DFT results

## Sc4Ru2In5 (space group P2/m)
r2SCAN results
theoretical band-gap energy: 0.0 eV

## (NO)(BrOF4) (space group Pnma)
HSE06 results
theoretical band-gap energy: 4.2 eV